DFT results

Ir2Ni (Immm) / r2SCAN / total magnetic moment per atom: 0.00 μB per atom
CuNi2Pt2 (Immm) / r2SCAN / total magnetic moment per atom: 0.43 μB per atom